DFT results

We ran DFT-PBEsol on GaN with dual cation substitution by Zn (16.7%) and Ti (16.7%) in the layered-hexagonal (h-BN-type) phase, layers held planar (zero pressure, one Ga₃₂Zn₈Ti₈N₄₈ SQS) (remark: not checked against measurements) and found that its energy relative to the wurtzite phase is 286.7 meV per formula unit.
When CH₃CH₂O(ads) on Rh(111) is calculated with r2SCAN+rVV10//rev-vdW-DF2 (remark: the same calculation in rev-vdW-DF2 missed its lab check; the slab's lower magnetic state isn't used), the energy of formation from CH₄(g), H₂O(g) and H₂(g) is 1.19 eV.